* Ru5Al6 (#12), neutral Al vacancy (6-fold site), cell size N_atoms = 33: r2SCAN+D3(BJ)-ATM DOS within ~0.4 eV of E_F 0.709 states/eV per atom
* Cs2HgBr (#63), (001) slab, 10.3 Å thin film: DFT-r2SCAN workfunction 1.7 eV
* HfPdZn4 (#123), neutral antisite Pd on the Zn sublattice (13-fold site), 24-atom supercell, referenced to the pure elements: BEEF-vdW (remark: doubtful: it includes the strain energy of another functional's geometry) formation energy E_f -0.9 eV
* ordered TaCo6Al0.5Ga0.5 (#139): AM05 (remark: doubtful: it includes the strain energy of another functional's geometry) E_mix (ref. TaCo6Ga and TaCo6Al, both P4/mmm) 0.397 meV atom⁻¹
* DyCu2Si2 (#139), (100) slab, 3.9 Å thin film: DFT-r2SCAN (remark: doubtful: the cell isn't fully relaxed) workfunction 4.0 eV
* Zr3Pd4Ge2Si2 (#12): DFT-HSE06 DOS within ~0.4 eV of E_F 0.252 states/eV per atom
* Ti3Mo13 (Amm2), Nb substituting for Mo (site 6 of 7), 1 in 26: DFT-HSE06 energy of substitution 0.0 eV
* ordered Sn0.5Ge0.5 (#115), neutral Cu in an interstitial position, 32-atom cell, Ge-rich growth conditions: r2SCAN+rVV10 (remark: doubtful: it includes the strain energy of another functional's geometry) formation energy E_f 1.3 eV